Calculated properties

1. bcc tin (space group Im-3m, #229): revPBE (remark: doubtful: it includes the strain energy of another functional's geometry) E − Eβ-Sn 32.93 meV atom⁻¹